DFT results

- As solute at the Σ17 (530)[001] symmetrical tilt GB in bcc Mo, solute on the Mo site 1.9 Å away from the interface plane, boundary area of 0.87 nm² per solute atom: r²SCAN (remark: this method missed its lab check) segregation energy relative to a substitutional site in bulk Mo (negative = favorable segregation) -0.59 eV